With r2SCAN, we obtain for the (010) surface of Ba2YCu4O8 (Cmmm) (ending in Ba over O) a work function of 2.19 eV.

With r2SCAN, we obtain for the Ca₅Pd₂Au (110) surface (I4/mcm) (Ca₄Pd₂-terminated, with Pd beneath) a work function of 2.89 eV.

With r2SCAN, we obtain for the Zr₄GeP (112) surface (P4/mcc) (Zr-terminated, with Zr₂GeP beneath) a work function of 3.41 eV.

Calculations on the Au₂InGa (101̄) surface (P2₁/m) (Au-terminated, with 2 Ga beneath) with r2SCAN yield a work function of 4.34 eV.

With r2SCAN, we obtain for the YAu₂Ga (0001) surface (P6₃/mmc) (terminated by half a layer of Au, with Ga beneath) a work function of 4.31 eV.

Calculations on the CaSn₃ (110) surface (Pm3̄m) (terminated by half a layer of Sn, with CaSn beneath) with r2SCAN yield a work function of 3.77 eV.

Calculations on the TiGeSi (113) surface (Fdd2) (TiGeSi-terminated, with TiGeSi beneath) with r2SCAN yield a work function of 4.25 eV.

With r2SCAN, we obtain for the NbNi₄P₁₆ (100) surface (C2/c) (terminated by 2 P, with P beneath) a work function of 5.37 eV.

Calculations on the (101) surface of MgPt5P (P4/mmm) (ending in half a plane of Pt over Pt and Pt) with r2SCAN yield a work function of 4.92 eV.

Calculations on the Sr₂Sb (103) surface (I4/mmm) (Sr-terminated, with Sb beneath) with r2SCAN+rVV10 yield a work function of 1.95 eV.

Calculations on the CeNiAl₄ (010) surface (Cmcm) (terminated by 1.5 Al (out of 2 Al), with Al beneath) with r2SCAN yield a work function of 4.21 eV.

With r2SCAN, we obtain for the Cu₃MnS₄ (112) surface (I4̄2m) (Cu₃Mn-terminated, with 4 S beneath) a work function of 5.70 eV.

With r2SCAN, we obtain for the (001) surface of YPd2Ge2 (I4/mmm) (ending in Y over Ge) a work function of 2.90 eV.

Calculations on the HfTi₂Ni₄Sb₄ (001) surface (I4̄2m) (terminated by 2 Ni, with Sb beneath) with r2SCAN yield a work function of 3.98 eV.

With r2SCAN, we obtain for the Sr₂Rh₅B₄ (001) surface (Fmmm) (Sr-terminated, with 2 B beneath) a work function of 1.34 eV.

With r2SCAN, we obtain for the DyRu₂SiC (112) surface (Cmcm) (Ru-terminated, with Si beneath) a work function of 4.15 eV.